DFT results

Within r²SCAN, Zr migration by the vacancy mechanism in Ni2Al3 [P-3m1] (on Ni's site, paired with a vacancy of Ni, rich limits set by the pure elements or spontaneous vacancies, ignoring other compounds) (remark: this method missed its lab check; an upper bound; diffusion in real samples may be far faster) is found to have an activation energy of diffusion with equilibrium vacancies (Ni-rich) of 4.18 eV and an activation energy of diffusion with equilibrium vacancies (Al-rich) of 2.58 eV.

Within HSE06 ΔSCF on r²SCAN+rVV10 geometries, an S atom (bonded to H and C, and to Ta of the surface) of intact adsorbed EtSH on non-crystalline Ta<sub>2</sub>O<sub>5</sub> carrying 4.7 OH per nm² of surface (surface coverage 0.79 nm⁻²) (remark: its lab check passed, but had no case like this; one small patch, and a learned potential made the glass; the surface is metastable, as it has a lower form) is found to have a core-level S 2p3/2 binding energy (from the vacuum level of the adsorbate-free surface, calibrated to one measured line) of 168.58 eV.

Vacancy-mediated migration of Sc in Ti<sub>3</sub>SiC<sub>2</sub> [P6<sub>3</sub>/mmc, hexagonal] (on the Si sublattice, in a pair with one Si vacancy) was studied in RPBE on r²SCAN geometries (remark: the same calculation in r2SCAN missed its lab check), where its activation energy of diffusion at a fixed vacancy concentration equals 0.95 eV.

Within HSE06 on r²SCAN geometries, an O atom (bonded to 2 Ga and 2 Zn at 1.89 to 2.49 Å) in amorphous ternary oxide containing gallium and zinc in a mole ratio of 2 to 1 (undefected host, quenched structure no. 7) (remark: such values missed their lab check; a learned potential made the glass) is found to have a quadrupole coupling C_Q of ¹⁷O of 3.76 MHz.